Simulation summary

ordered Hf<sub>0.5</sub>Zr<sub>0.5</sub>O<sub>2</sub> [Pc], Mn<sub>Hf</sub>, polar orthorhombic phase, Hf and Zr on alternating (001) planes, -1 charge state, spin S = 2, ≈C1 symmetry / DFT-HSE06 / sum of Hf atomic spin populations 0.01 electrons / sum of Mn atomic spin populations 3.86 electrons / sum of O atomic spin populations 0.10 electrons / sum of Zr atomic spin populations 0.02 electrons
m-HfO<sub>2</sub>, Nb<sub>Hf</sub>–V<sub>O</sub>, q = -3, S = 1, 3-coordinate O site, mean O–Hf distance 2.08 Å, near-C1 symmetry / DD-PBE0 on HSE06 geometries (remark: the ground state is unsure) / sum of Hf atomic spin populations 0.20 electrons / sum of Nb atomic spin populations 1.48 electrons / sum of O atomic spin populations 0.32 electrons